crystal & symmetry & case & theory & remark & result \\
\hline
MgSc intermetallic & P4/mmm, No. 123 & - & r²SCAN+rVV10 & doubtful: the cell and its end members may not have kept one structure & mixing energy relative to Sc and Mg in the P63/mmc structure -57.15 meV per atom \\
InAl3O6 & R3 & - & SCAN & doubtful: it includes the strain energy of another functional's geometry & formation energy per atom -2.97 eV per atom \\
BiFS$_{2}$Sr & P4/nmm, No. 129 & 2D form, 2 monolayers & DFT (LDA) & - & ionisation energy 5.42 eV \\
1T-tin(IV) selenide & - & 2D form, 3 monolayers & PBE+D3(BJ) & - & hole effective mass m$_{h}$* harmonically averaged over directions 1.193 m_e \\
strontium hafnium tin oxide (Sr$_{2}$HfSnO$_{6}$) & I4/m, No. 87 & - & DFT (LDA) & - & formation energy per atom -3.16 eV per atom \\
WMo3STe7 & Pm & As substituting for S, 1 in 4 & PBE+D3(BJ) & - & density of states within about 0.4 eV of the Fermi energy 0.335 states/eV per atom \\
Sn3GeS5Se3 & - & sheet & PET-OMat-S+D3(BJ) (machine-learned potential) & - & mixing energy relative to isostructural Sn$_{4}$S$_{5}$Se$_{3}$ and Ge$_{4}$S$_{5}$Se$_{3}$ sheets 9.781 meV per atom \\
zinc indium aluminum sulfide (ZnInAlS$_{4}$) & R3m, No. 160 & - & DFT-PBE & - & incompressibility 75 GPa \\
CoCu intermetallic & R-3m, No. 166 & (11-20) surface, 7.4 Å thick film & DFT-PBEsol & - & WF 4.47 eV \\
molybdenum rhenium sulfide (MoReS$_{4}$) & Pmma, No. 51 & 2D form, 1-layer slab & PET-OMat-S (machine-learned potential) & doubtful: it includes the strain energy of another functional's geometry & formation energy per atom -0.63 eV per atom \\
Bi2TeSe & P3m1 & Cl substituting for Te (site 3 of 3), 1 in 9 & PBE+D3(BJ) & - & unit-cell edge length a 4.330 Å; lattice constant c 22.93 Å; mean distance between the dopant and its 6 nearest neighbours 3.202 Å; per-atom volume change ΔV/V$_{0}$ -0.014 % \\
Ru (ruthenium metal) & - & (111)-cut slab, ~11 Å thick, outermost Ru replaced by Rh & DFT-PBEsol & - & calculated bandgap 0.00 eV \\
yttrium manganese aluminum antimonide (Y$_{2}$Mn$_{2}$AlSb) & Amm2, No. 38 & - & MACE-MPA-0 (machine-learned potential) & - & formation energy per atom -0.34 eV per atom \\
ZrTiPt2Si2 & Pmn21 & (100) surface, 3.9 Å film & DFT-PBE & - & surface formation energy 2.04 J m-2 \\
BiSeI (bismuth selenoiodide) & Pnma, No. 62 & Sb-on-Bi substitution (Sb$_{\mathrm{Bi}}$), site fraction 1/8 & DFT-PBE & - & unit-cell edge length a 8.830 Å; unit-cell parameter b 4.243 Å; lattice constant c 12.04 Å; mean distance between the dopant and its 5 nearest neighbours 2.948 Å; per-atom volume change ΔV/V$_{0}$ -0.468 % \\
Ga$_{3}$SSb$_{3}$Se$_{6}$Te$_{2}$ & - & 2D form & DFT-PBEsol & doubtful & ionisation energy 4.63 eV \\